First-principles data

PBEsol+DMFT gives full-Heusler MnCo₂Sn (ε = +3% along [110], all other strain components zero) a largest screened d-shell local moment in the paramagnetic phase of 3.605 Bohr magnetons and a largest equal-time local magnetic moment of any d shell of 3.746 Bohr magnetons.

MACE-MPA-0 (machine-learned potential) gives tetragonal YTiO (yttrium titanium oxide) [P4/nmm] a lowest zone-centre optic mode frequency (negative when imaginary) of 115.6 1/cm.

r2SCAN predicts that tetragonal YMn₂SiP [I4mm] has a volumetric mass density of 5.695 g/cc, an average nearest-neighbor distance of 2.472 Å, a cell length a of 3.822 Å, a unit cell dimension c of 10.29 Å and a ⟨dNN⟩ (Mn site, 4-fold coordination) of 2.354 Å.

BEEF-vdW gives AuAg2In [I-4m2] an ab-plane ρ × λ of 9.873 10⁻¹⁶ Ω m² and a c-axis resistivity–mean free path product of 8.532 10⁻¹⁶ Ω m².

PBEsol gives monoclinic Ru-Pt compound Ru₂Pt [C2/c] a resistivity ρ at 300 K of 22.4 micro-ohm cm.

r²SCAN-L gives rhombohedral Ba-Pt-Al compound BaPtAl₂ [R-3m] an atomic volume of 24.8 Å3/atom.

PBEsol predicts that Rb3BrI2 [P-3m1] (remark: without LO-TO splitting) has a highest phonon wavenumber at q = 0 (without LO–TO splitting) of 98 1/cm.

PBEsol gives tetragonal ordered RbMgAs₀.₅Sb₀.₅ [P4mm] an effective mass of electrons of 0.14 m0.

r2SCAN gives rhombohedral SrPH [R3m] an effective mass of electrons of 0.40 m0.

r2SCAN predicts that HfNiPb [F-43m] has a cell length a of 6.154 Å, a volumetric mass density of 12.66 g/cc and an average nearest-neighbor distance of 2.665 Å.

r2SCAN predicts that hexagonal Mg₇Sb (magnesium antimonide) [P-6m2] has an atomic volume of 22.6 Å3/atom.

r2SCAN predicts that rhombohedral V₂CO [R3m] has a heat of formation of -1.30 eV atom⁻¹.

MACE-MPA-0 (machine-learned potential) predicts that tetragonal Pb₄CGe₃ [P-4m2] ((001)-plane biaxial strain: +1.5%) has a strain energy of 1.911 meV atom⁻¹ and a mean in-plane stress (negative in compression) of 0.709 GPa.

EAM (force field) predicts that tetragonal Pt-Ag-Cu compound PtAgCu [I4mm] (remark: doubtful: it relaxed to a cell whose proportions differ from the given one's by over 8%) has a C44 of 70.09 GPa, a polycrystalline Poisson's ratio ν (Hill average) of 0.347, a polycrystalline P-wave velocity of 3.938 km/s, an isotropic aggregate VS of 1.906 km/s and a θD from elastic constants of 262.8 K.

PBEsol predicts that orthorhombic Ag₂CdSiS₄ [Pmn2₁] ((010)-plane biaxial strain: -0.8%) has a strain energy of 0.664 meV atom⁻¹ and a mean in-plane stress (negative in compression) of -0.613 GPa.

PET-OMAD-S (machine-learned potential) gives tetragonal Mo-Ru-Hg compound MoRuHg [I4mm] (remark: without LO-TO splitting) a highest phonon wavenumber at q = 0 (without LO–TO splitting) of 228 1/cm.

SevenNet-0 (machine-learned potential) predicts that monoclinic Cd₆Te₄SSe [Cm] has a heat of formation of -0.53 eV atom⁻¹.

r2SCAN gives monoclinic ordered Cs₀.₂₅Rb₀.₇₅Br₂ [Cm] a highest zone-center phonon frequency of the computed cell of 209.7 1/cm and a CsBr₂–RbBr₂ mixing energy (C2/m endmembers as reference) of 2.805 meV atom⁻¹.

HSE06 gives BaCdAl [I4/mmm] (on the lattice of BaMgAl) (remark: without LO-TO splitting) a highest phonon wavenumber at q = 0 (without LO–TO splitting) of 211 1/cm.

HSE06 predicts that Ga4PNSb2 [Amm2] has a K0 of 72 GPa.

PET-MAD-S 1.6 (machine-learned potential) gives orthorhombic ordered Cd₀.₅Zn₀.₅S [Pmn2₁] an atomic volume of 22.3 Å3/atom.

PBEsol predicts that rhombohedral Zr₂AuC (zirconium gold carbide) [R-3m] has a θD from elastic constants of 352.8 K.

HISS predicts that ZrAgGa2 [P4/mmm] (at 1.5 GPa) has an atomic volume of 17.3 Å3/atom.

r2SCAN gives trigonal ordered Sn₀.₂₅Si₁.₂₅Ge₀.₅C [P3m1] a cell length a of 3.402 Å, a unit cell dimension c of 17.21 Å, a volumetric mass density of 4.354 g/cc and an average nearest-neighbor distance of 1.979 Å.